| Crystal | Symmetry | Theory | Logarithmic average phonon frequency ω_log [meV] | Clean-limit London penetration depth [nm] | ξ0 (clean limit) [nm] | Electron–phonon coupling constant times mean square phonon energy [meV²] |
|---|---|---|---|---|---|---|
| tetragonal CuSe2Zn | I-42d | GGA-PBEsol | 9.8 | 62 | 1184 | 104 |